At the DFT (PBEsol) level, hexagonal Ta3ZrC4 (No. 187) shows a DOS near EF (about ±0.2 eV) of 0.440 states/eV per atom, an arithmetic mean of the Voigt and Reuss shear moduli of 145.7 GPa, an E_Hill of 377.5 GPa, a second-order elastic constant C11 of 549.4 GPa, a second-order elastic constant C12 of 171.6 GPa and a second-order elastic constant C13 of 202.1 GPa.

According to r2SCAN+SOC, tetragonal Y2IrPdC (No. 123) has a DOS near EF (about ±0.2 eV) of 0.397 states/eV per atom.

According to rVV10, TaNbCSe2 (P3m1) has a DOS near EF (about ±0.2 eV) of 0.208 states/eV per atom, an arithmetic mean of the Voigt and Reuss shear moduli of 44.35 GPa, an E_Hill of 109.9 GPa, a second-order elastic constant C11 of 235.9 GPa, a second-order elastic constant C12 of 48.74 GPa and a second-order elastic constant C13 of 21.85 GPa.

According to HISS+SOC, tetragonal VIr (No. 123) (in the VNi lattice) has a DOS near EF (about ±0.2 eV) of 0.670 states/eV per atom and a Fermi velocity averaged over the Fermi surface of 7.292 10⁵ m/s.